crystal & system & method & remark & result \\
\hline
SiCl$_2$* ⟶ SiCl* + Cl* on a 4.4 nm⁻² Cl-precovered, Si-terminated Mo$_3$Si(110) surface & 1.35 nm² surface supercell & r²SCAN+rVV10//rev-vdW-DF2 & the same calculation in rev-vdW-DF2 missed its lab check on clean surfaces' barriers & barrier height from the adsorbed reactant to the transition state 0.54 eV; reverse barrier height, E$_b$,rev, from products at infinite separation on the surface 0.65 eV; difference in gas-referenced transition-state energy between the covered and clean surfaces (covered − clean) -0.14 eV \\
reaction Ru(Me-amd)2(CO)2* → Ru(Me-amd)(CO)2* + Me-amd* on Ru(10-15) precovered with 5.9 CH3 per nm² & 1.69 nm² cell, Me-amd: N,N'-dimethylacetamidinate & RPBE//rev-vdW-DF2 & the layer rearranges into a higher form than its reference, and a lower one may exist; the search may have missed a lower arrangement of the layer; the reactant is unbound in this method, so this means little; the top lies below the separated reactants or products & barrier height from the adsorbed reactant to the transition state -0.05 eV \\
H$_2$* → 2 H* on Cp-precovered Ir(211) (2.2 Cp/nm²) & 1.82 nm² surface supercell & r²SCAN+rVV10//rev-vdW-DF2 & the same calculation in rev-vdW-DF2 missed its lab check on clean surfaces' barriers; it may split as it lands; the saddle is mainly another motion than the bond's breaking & barrier height from the adsorbed reactant to the transition state 0.06 eV \\
reaction [CH3][N]1[SiH]2[N]([CH3])[C]12[CH3]* → cyclo[C(CH3)(NCH3)N(CH3)SiH]* on Co(0001) & - & r²SCAN+rVV10//rev-vdW-DF2 & the same calculation in rev-vdW-DF2 missed its lab check; the path may rise further; it probably has a faster way to split; only an estimate, as no saddle converged; further bonds break past the saddle & barrier height from the adsorbed reactant to the transition state 1.27 eV; transition-state energy relative to the gas-phase reactant -2.43 eV \\
AlH(CH$_3$)* dissociating to AlH* + CH$_3$* on Al/Cu-terminated θ-CuAl$_2$ (101) & - & rev-vdW-DF2 & this method missed its lab check & barrier height from the adsorbed reactant to the transition state 0.77 eV \\
decomposition of CoCl$_2$* to CoCl* + Cl* over silicon-terminated CoSi$_2$(111) with preadsorbed cobalt (5.4 atoms/nm²) & 1.12 nm² surface supercell & optB88-vdW//rev-vdW-DF2 & the same calculation in rev-vdW-DF2 missed its lab check on clean surfaces' barriers & barrier height from the adsorbed reactant to the transition state 0.44 eV; reverse barrier height, E$_b$,rev, from products at infinite separation on the surface 0.27 eV; transition-state energy relative to the gas-phase reactant -3.39 eV; difference in gas-referenced transition-state energy between the covered and clean surfaces (covered − clean) -0.28 eV \\
the reaction SiIN(CH3)2* → N(CH3)2* + SiI* on Si-terminated Mo5Si3(110) & - & r²SCAN+rVV10//rev-vdW-DF2 & the same calculation in rev-vdW-DF2 missed its lab check & barrier height from the adsorbed reactant to the transition state 0.98 eV \\
reaction Zr(CH3O)(MeCp)(CH3)* → Zr(CH3O)(MeCp)* + CH3* on Al-terminated D023-ZrAl3(110) & - & RPBE//rev-vdW-DF2 & - & barrier height from the adsorbed reactant to the transition state 0.27 eV \\
the reaction AlH(dmap)* → AlH* + dmap* on Ni(111) & dmap: 1-dimethylamino-2-propoxide & r²SCAN+rVV10//rev-vdW-DF2 & the same calculation in rev-vdW-DF2 missed its lab check; DFT didn't follow the whole path & barrier height from the adsorbed reactant to the transition state 0.45 eV \\
reaction SiH3CH3* → CH3* + SiH3* on Co/Si-terminated CoSi(100) precovered with 3.2 Me-amd per nm² & 1.56 nm² cell, Me-amd: N,N'-dimethylacetamidinate & RPBE//rev-vdW-DF2 & it may split as it lands; the layer has a lower arrangement that the search missed; the reactant is unbound in this method, so this means little & barrier height from the adsorbed reactant to the transition state 1.64 eV \\
reaction OH* → H* + O* on Ni-terminated δ-Ni2Si(100) (axes b < a < c) precovered with 13.4 Si per nm² & 1.05 nm² surface supercell & optB88-vdW//rev-vdW-DF2 & the same calculation in rev-vdW-DF2 missed its lab check on clean surfaces' barriers; the surface itself rearranges; the barrier may be too high, as the path starts above the reactants' lowest state & barrier height from the adsorbed reactant to the transition state 0.97 eV; reverse barrier height, E$_b$,rev, from products at infinite separation on the surface 1.79 eV \\
the reaction Si2Cl6* → 2 SiCl3* on Si-terminated tetragonal MoSi2(112) precovered with 6.5 Cl per nm² & 1.24 nm² cell & r²SCAN+rVV10//rev-vdW-DF2 & the same calculation in rev-vdW-DF2 missed its lab check on clean surfaces' barriers; the surface itself rearranges; the layer rearranges into a higher form than its reference, and a lower one may exist; may include a further rebuilding of the surface; a lower path, on which other bonds change too, may exist & barrier height from the adsorbed reactant to the transition state 3.82 eV; transition-state energy relative to the gas-phase reactant 3.29 eV \\